[transition-state theory on rev-vdW-DF2//r²SCAN+rVV10] bare TiN(100), reaction Ru(chd)(CO)3 → Ru(chd)(CO)2* + CO* (Ru(chd)(CO)3 = tricarbonyl(1,3-cyclohexadiene)ruthenium) at a full inhibitor layer of aniline (bound by aniline → C6H6N* + ½ H2; 4.5 per nm²), less one molecule per cell,, 1.78 nm² cell, gas at 10 Pa (remark: not checked against measurements; a higher saddle may lie on the way; no saddle was found; the products lie above the transition state; with estimated vibrations): log10 of forward reaction events per site per second at 250 °C, disregarding the reverse reaction = -6.0
[transition-state theory on optB88-vdW//r²SCAN+rVV10] W(110) (clean surface), reaction HfCl4 → HfCl3* + Cl* at a full inhibitor layer of benzoic acid (bound by PhCOOH → C7H5O2* + ½ H2; 2.0 per nm²), A = 1.48 nm², P = 10 Pa (remark: not checked against measurements; from a constrained structure, not a true saddle; no saddle was found; the inhibitors move aside, over an unknown barrier; with estimated vibrations): log10 of forward reaction events per site per second at 250 °C, disregarding the reverse reaction = 4.1